According to harmonic transition-state theory on r²SCAN+rVV10//rev-vdW-DF2, the reaction BH2N(C(CH3)(NCH3))(CH3)* → Me-amd* + BH2* on Ru(0001) (Me-amd: N,N'-dimethylacetamidinate) (remark: the same calculation in rev-vdW-DF2 missed its lab check on barriers) has a log₁₀ of the forward rate constant k_f (s⁻¹) at 200 °C of 4.3, a log₁₀ of the forward rate constant k_f (s⁻¹) at 300 °C of 6.1, a log₁₀ of the forward rate constant k_f (s⁻¹) at 400 °C of 7.3, a 300 °C reverse rate constant per site at unit coverages, log10(k/s⁻¹) of 8.8 and a base-10 logarithm of the reactive sticking coefficient at 300 °C of 0.0. At the harmonic transition-state theory on rev-vdW-DF2 level, hydrogenation of the surface acac ligand to Hacac* by CH3OH*, leaving CH3O*, on Mo(321) (Hacac: acetylacetone (enol), acac: acetylacetonate) (remark: this method missed its lab check on barriers) shows a log10 of the forward rate constant in site⁻¹ s⁻¹ at 200 °C and unit coverages of 8.7, a log10 of the forward rate constant in site⁻¹ s⁻¹ at 300 °C and unit coverages of 9.3, a log10 of the forward rate constant in site⁻¹ s⁻¹ at 400 °C and unit coverages of 9.8 and a 300 °C reverse rate constant per site at unit coverages, log10(k/s⁻¹) of 5.3.